Within SOGGA, V2MoO8 (space group C2/m, no. 12) (at 4 GPa) is found to have a density of states within about 0.4 eV of the Fermi level of 0.159 states/eV per atom.
Mg2Ir2Ga3 (space group C2/m, no. 12) (+2.4% biaxial strain in the (001) plane) was studied in PET-OMat-S (machine-learned potential), where its energy relative to the unstrained cell equals 6.776 meV/atom and its mean in-plane stress, positive in tension equals 2.547 GPa.
MgMnF6 (space group P312, no. 149) was studied in vdW-DF-cx, where its largest spin moment on one atom equals 2.641 μB.
Within DFT-PBEsol, Lu3Co2Zn (space group P4/mmm, no. 123) is found to have a net moment of 0.09 μB per atom.
Within AM05, TiCr2AlC2 (space group P63/mmc) (+3.38% shear strain between [11-20] and [0001]) is found to have a net moment of 0.23 μB per atom.
Within hybrid DFT (HSE06), FePtSb6 (space group C2/m, no. 12) is found to have a theoretical band gap of 0.38 eV.
La2Cd6SiGe (space group Amm2, no. 38) was studied in hybrid DFT (HSE06), where its energy of formation equals -0.41 eV per atom.
InGa3AsSb3 (space group Amm2, no. 38) was studied in DFT (LDA), where its volume equals 27.5 Å³ per atom.
CoCu3C6N6 (space group P-31m, no. 162) (on the lattice of CoAg3C6N6) was studied in MS1, where its theoretical smallest direct gap equals 2.395 eV.
Within hybrid DFT (HSE06), Pb7S6Se (space group R-3) is found to have a theoretical smallest direct gap of 0.898 eV.
MgYRh2Sn2 (space group P-3m1) was studied in MS0, where its energy of formation equals -0.76 eV per atom.
Within PET-OMat-S (machine-learned potential), Nb7Cr (space group I4/mmm, no. 139) is found to have an energy of formation of 0.07 eV per atom.